Computed values

## initially bare Ru(10-10), after adsorbing 1.1 H per nm², removal of one surface atom as Ru(g), 0.92 nm² cell
RPBE//r2SCAN+rVV10 results
remark: not checked against measurements; an upper bound; its electronic state is in doubt; r2SCAN+rVV10's magnetism here may be an artefact
removal energy (at the easiest site found, with any ligands taken from the surface): 6.98 eV

## diamond(100)-(2×1), with one H on each dimer atom, after adsorbing 1.0 O per nm², removal of one surface atom as CH(g), 1.01 nm² cell
r2SCAN+rVV10 results
remark: not checked against measurements; a rebuilt layer, which a real surface needn't reach; an upper bound
removal energy (at the easiest site found, with any ligands taken from the surface): 8.35 eV

## initially bare tetragonal SrTiO3(001), SrO-ended, after replacing 5.0 O per nm² by 2 Br each, removal of one surface atom as TiBr4(g), 1.21 nm² cell
r2SCAN+rVV10 results
remark: not checked against measurements; a rebuilt layer, which a real surface needn't reach; an upper bound
removal energy (at the easiest site found, with any ligands taken from the surface): 7.26 eV

## HF-exposed β-Si₃N₄(0001) with 6.0 OH/nm² and 6.0 NH/nm², after 0.7 HF/nm² had adsorbed, removal of one surface atom as NH3(g), 1.50 nm² cell
RPBE//r2SCAN+rVV10 results
remark: not checked against measurements; an upper bound; the starting surface has a lower form
removal energy (at the easiest site found, with any ligands taken from the surface): 3.65 eV